## ruthenium copper nickel phosphide Ru4Cu3NiP4 (space group P-43m), on the lattice of Ru4NiPd3P4
HSE06 hybrid DFT results
calculated band gap: 0.00 eV

## Ca2Zn3Se4Te (space group R3m)
HSE06 hybrid DFT results
calculated band gap: 1.48 eV

## CaMg2La (space group Immm)
r2SCAN meta-GGA results
calculated band gap: 0.00 eV

## MgZnSe2 (space group R3m), -3% biaxial strain in the (0001) plane
HSE06 hybrid DFT results
calculated band gap: 2.81 eV

## ordered Mg0.5Zn0.5PbAs2 (space group I-4), on the lattice of MgZnSn2As4
HISS results
calculated band gap: 0.60 eV

## KNaAsH (space group P3m1), on the lattice of KNaPH
r2SCAN meta-GGA results
calculated band gap: 1.36 eV

## Nb5Mo3 (space group P4/mmm), at 1.5 GPa
HSE12s results
calculated band gap: 0.00 eV

## hafnium gallium carbide Hf6Ga2C (space group P4/mmm), on the lattice of Ti6Ga2C
HSE12s results
calculated band gap: 0.00 eV

## Sr-Ni-Al compound SrNi2Al9 (space group P6/mmm)
TM results
calculated band gap: 0.00 eV

## Fe2CrCSn (space group P4/mmm), -1.5% uniaxial strain along [001]
HSE06 hybrid DFT results
calculated band gap: 0.00 eV

## ordered Sc1.5Ga0.5YN3 (space group P-6m2)
rev-vdW-DF2 results
calculated band gap: 1.15 eV

## silicon dichloride (SiCl2) (space group Pnma)
GW (G₀W₀@HSE06) results
calculated band gap: 4.24 eV

## KNa2PO4 (space group I-42m), on the lattice of KNa2AsO4
PBEsol+D3(BJ) results
calculated band gap: 4.12 eV

## potassium calcium magnesium arsenide K2CaMgAs2 (space group P-4m2)
vdW-DF-cx results
calculated band gap: 1.31 eV

## radium zinc tungsten oxide Ra2ZnWO6 (space group Fm-3m)
M11-L results
calculated band gap: 3.58 eV

## ordered In0.75Al0.25P0.25As0.75 (space group R3m), +3% uniaxial strain along [1-100]
HISS results
calculated band gap: 1.33 eV

## AgInSeTe (space group I2_12_12_1)
r2SCAN0 results
calculated band gap: 1.90 eV

## Au2ZnSiTe4 (space group I-4)
HSE06 hybrid DFT results
calculated band gap: 0.65 eV

## InAl2P3 (space group Immm), on the lattice of GaAl2P3
r2SCAN+rVV10 results
calculated band gap: 0.00 eV

## Ga7PSb6 (space group I-4m2)
HSE06 hybrid DFT results
calculated band gap: 0.72 eV

## BaSnBiTaO6 (space group Cm)
HSE06 hybrid DFT results
calculated band gap: 3.34 eV

## iridium gallium germanide IrGaGe (space group F-43m), on the lattice of CoGaGe
HSE06 hybrid DFT results
calculated band gap: 0.00 eV

## ZrScSb (space group P4/nmm)
HSEsol results
calculated band gap: 0.00 eV

## wurtzite zinc sulphide, at 2 GPa
DFT-LDA results
calculated band gap: 2.07 eV
measured: ZnS (2H, P63mc) at ambient pressure: band gap 3.91 eV (2 K, gap at Gamma)